r2SCAN+rVV10 gives phosphorus at the sulfur position (next to 1 Li) in monoclinic K$_2$Li$_2$ThS$_4$ (C2/m) (1-in-16 replacement) a net μ$_{spin}$ per cell of 1 μ_B and a highest spin magnetic moment among all atomic sites of 0.496 μ_B.

GW (G₀W₀@PBEsol) gives the (100) surface plane of orthorhombic Mg$_3$S$_2$Se (Immm) (3.7 Å slab) a calculated lowest direct band-gap energy E$_{dir}$ of 4.058 eV.